First-principles data

According to r2SCAN+rVV10, a tin dopant on a hafnium site (Sn_Hf) (site 2 of 2) in tetragonal Hf3Ti2N5 (space group I4/mmm, no. 139) (1 in every 15 substituted) (remark: doubtful: it includes the strain energy of another functional's geometry) has a substitution energy of 6.62 eV.

At the TM level, Be substituting for Sn in Ti3Sn (space group Pm-3m) (1 in 8) (remark: doubtful: it includes the strain energy of another functional's geometry) shows a substitution energy of 1.73 eV.

At the DFT (r2SCAN) level, As substituting for S (site 4 of 4) in TaSn3S8 (space group P-3m1) (1 in 24) (remark: doubtful: it includes the strain energy of another functional's geometry) shows a substitution energy of 2.16 eV.

At the DFT (r2SCAN) level, a gallium dopant on an aluminum site (Ga_Al) in orthorhombic AlSi2O6 (space group C222, no. 21) (1 in every 4 substituted) shows a substitution energy of 3.46 eV.

At the hybrid DFT (HSE06) level, Zn substituting for Ga in Sr2RuGa6 (space group P-3) (1 in 18) shows a substitution energy of 0.42 eV.

At the hybrid DFT (HSE06) level, a bromine dopant on a sulfur site (Br_S) in tetragonal MgAg2TiS4 (space group I-4, no. 82) (1 in every 16 substituted) shows a substitution energy of 0.17 eV.

At the DFT-LDA level, Bi substituting for Te (site 2 of 2) in Pb4SnSe2Te3 (space group C2/m) (1 in 9) (remark: doubtful: it includes the strain energy of another functional's geometry) shows a substitution energy of 1.52 eV.

At the r2SCAN+SOC level, a titanium dopant on a vanadium site (Ti_V) in rhombohedral Zr2V3Cr (space group R-3m, no. 166) (1 in every 12 substituted) shows a substitution energy of 0.27 eV.

At the vdW-DF-cx level, Sn substituting for Nb (site 1 of 4) in Nb6WIr (space group Amm2) (1 in 24) (remark: doubtful: it includes the strain energy of another functional's geometry) shows a substitution energy of 0.65 eV.

According to SOGGA, Li substituting for Ge in TaGe2 (space group P3212) (1 in 18) (remark: doubtful: it includes the strain energy of another functional's geometry) has a substitution energy of 0.42 eV.

According to DFT (PBEsol), an iodine dopant on a tellurium site (I_Te) (site 3 of 4) in trigonal Hg3SeTe2 (space group P3m1, no. 156) (1 in every 16 substituted) (remark: doubtful: it includes the strain energy of another functional's geometry) has a substitution energy of -0.27 eV.

At the DFT (PBEsol) level, a lithium dopant on a magnesium site (Li_Mg) in cubic SrCa3Mg (space group Pm-3m, no. 221) (1 in every 6 substituted) shows a substitution energy of 0.21 eV.

According to r2SCAN+D3(BJ), a gold dopant on a beryllium site (Au_Be) in cubic Be3ZnTe4 (space group P-43m, no. 215) (1 in every 12 substituted) (remark: doubtful) has a substitution energy of 1.45 eV.

According to hybrid DFT (HSE06), a nickel dopant on an aluminum site (Ni_Al) in tetragonal LaGa6Al (space group P4/mmm, no. 123) (1 in every 4 substituted) (remark: doubtful: it includes the strain energy of another functional's geometry) has a substitution energy of -1.40 eV.

At the DFT (PBEsol) level, an erbium dopant on a strontium site (Er_Sr) (8-fold site) in orthorhombic SrHfO3 (space group Cmcm, no. 63) (1 in every 8 substituted) (remark: doubtful: the cell's symmetry or starting geometry may have kept it from a lower structure) shows a substitution energy of 0.60 eV.

According to DFT (PBEsol), a zinc dopant on a copper site (Zn_Cu) in tetragonal BaLaCuO4 (space group I4mm, no. 107) (1 in every 5 substituted) has a substitution energy of -1.05 eV.

According to DFT (r2SCAN), an iron dopant on a chromium site (Fe_Cr) in monoclinic CrWN2 (space group Cm, no. 8) (1 in every 8 substituted) (remark: doubtful: it includes the strain energy of another functional's geometry) has a substitution energy of 0.80 eV.

According to SOGGA, a tellurium dopant on an antimony site (Te_Sb) in orthorhombic Cs2AuSb (space group Cmcm, no. 63) (1 in every 8 substituted) (remark: doubtful: it includes the strain energy of another functional's geometry) has a substitution energy of -0.04 eV.

At the PET-OMAD-S (machine-learned potential) level, Ta substituting for Y (site 1 of 3) in Y5Ag (space group P4/mmm) (1 in 20) shows a substitution energy of 1.42 eV.

At the hybrid DFT (HSE06) level, a gallium dopant on an aluminum site (Ga_Al) in trigonal AlTaC2 (space group P3m1, no. 156) (1 in every 9 substituted) (remark: doubtful: it includes the strain energy of another functional's geometry) shows a substitution energy of 1.50 eV.

At the DFT (PBEsol) level, a copper dopant on a manganese site (Cu_Mn) in rhombohedral MnFe4 (space group R-3m, no. 166) (1 in every 7 substituted) shows a substitution energy of 0.49 eV.

According to DFT (PBEsol), an arsenic dopant on a phosphorus site (As_P) in tetragonal Sr2Pd4PSb3 (space group P-4m2, no. 115) (1 in every 4 substituted) has a substitution energy of -0.23 eV.

According to r2SCAN+SOC, a magnesium dopant on a molybdenum site (Mg_Mo) (site 1 of 2) in trigonal MoN (space group P31c, no. 159) (1 in every 24 substituted) (remark: doubtful: it includes the strain energy of another functional's geometry) has a substitution energy of -0.81 eV.

At the DFT (r2SCAN) level, a titanium dopant on a silicon site (Ti_Si) in orthorhombic Mg2SiO4 (space group Cmc2_1, no. 36) (1 in every 10 substituted) shows a substitution energy of -1.20 eV.